According to rev-vdW-DF2, CH3CHCH adsorbed on Al-terminated Ni2Al3(10-11) has a d_min(C–Al), adsorbate C to surface Al of 2.00 angstrom, a longest C–H bond in the adsorbed species of 1.11 angstrom and an intramolecular C–C bond length of the adsorbed species of 1.53 angstrom.
According to rev-vdW-DF2, adsorbed CH₃CH(CH₂)NH₂ on Al-terminated NiAl(100) has a d_min(C–Al), adsorbate C to surface Al of 2.03 angstrom, a d_min(N–Al), adsorbate N to surface Al of 2.03 angstrom, a longest C–C bond in the adsorbed species of 1.53 angstrom and an intramolecular C–N bond length of the adsorbed species of 1.51 angstrom.